Simulation summary

According to r2SCAN+rVV10, rhombohedral LuTlTe2 [R-3m] has a net magnetization of 0.00 μ_B/atom. At the DFT-r2SCAN level, monoclinic Pb5Co3Si [C2/m] shows an incompressibility of 76 GPa. According to r2SCAN+U, monoclinic Mn4LiO8 [Cm] has a maximum local moment m_max of 3.34 μB, a magnetisation μ_0M of 0.00 T and an E(lowest non-FM order) − E(FM) of -9 meV per magnetic atom. According to DFT-r2SCAN, tetragonal Co4ZrSc5 [P4/mmm] has a cell volume per atom of 17.2 Å³/atom.